Calculated properties

| Compound | Case | Method | Remark | Residual outward E_trans of escaped SiCl3 (est., E_recoil = 4.373 eV) [eV] |
|---|---|---|---|---|
| Si(100)-(2×1), with one H on each dimer atom, then modified (added HCl: 3.4 per nm²) | recoil ejection of SiCl3 from the surface, kick along the outward normal to the group SiCl3 as a whole, which has 1 Si-Si bond to the surface and whose Si lies 1.19 Å below the highest atom, 1.18 nm² cell at 0 K | r2SCAN molecular dynamics | not checked against measurements | 0.12 |